Calculations on a H_i center in BeMoN2 [R3m] with r2SCAN (remark: may include the filling of a band) yield a binding energy E_b of one inserted H atom of -2.28 eV. Calculations on PtTiS4 [P3m1] with r2SCAN+rVV10 yield a ΔH_f of -0.97 eV/atom. With r2SCAN, we obtain for the (110) surface of AgBi2SbO4(TeO3)2 [P-1] an ionization energy of 5.61 eV. With HSE06, we obtain for Ba2ZnH2O2 [I4/mmm] a ΔH_f of -1.44 eV/atom. With r2SCAN+rVV10, we obtain for ordered Li2Hg0.5Cd0.5SnS4 [Pm] a modulus of elasticity in shear of 16 GPa and a tensile modulus of 42 GPa. Calculations on Cd3TeSeS [P3m1] with r2SCAN yield an electronic contribution to the dielectric constant from r2SCAN of 6.81. With r2SCAN+rVV10, we obtain for LiHgGaF6(10-10) [P-31c] an IE (semilocal DFT) of 8.70 eV and an electron affinity at the semilocal level of 5.38 eV. Calculations on PrFeSi [P4/nmm] with r2SCAN yield a ΔH_f of -0.47 eV/atom. Calculations on Cs2Mg2S3 [C2/m] with r2SCAN+rVV10 yield a volume per atom of 31.3 A^3/atom. Calculations on Ba2Ru2Cu4P5 [P4/mmm] with r2SCAN yield a ρ_calc of 6.18 g/cm3, an E_hull (compound itself excluded from the hull) of 22 meV atom⁻¹, an atomisation energy per atom of 4.48 eV/atom and a Fermi-level density of states of 0.41 per eV per atom. With r2SCAN, we obtain for AgTi12B6O6N6 [P-62m] a magnetic moment of 0.00 μB per atom. With r2SCAN+rVV10, we obtain for In2HfO3 [Pnma] a ρ_calc of 6.50 g/cm3, an E_hull (compound itself excluded from the hull) of 281 meV atom⁻¹ and an atomisation energy per atom of 5.60 eV/atom. With r2SCAN, we obtain for a He_i center in KNa3GeNb2TeO12 [R3] a binding energy E_b of one inserted He atom of -0.47 eV, a volume occupied by a single inserted He atom of 6.1 Å^3 and a change in the cell's net magnetic moment due to a single helium interstitial of 0.00 μB. Calculations on CsZn2ScS4 [P-3m1] with HSE06 yield a theoretical direct gap E_g^dir of 3.32 eV. Calculations on the (010) surface of RbSr3Cu11CoO16 [C2/m] with r2SCAN yield a specific surface energy of 1.14 J/m². With r2SCAN, we obtain for HgIr2Se4(110) [Fd-3m] (remark: may be polar) a specific surface energy of 0.88 J/m².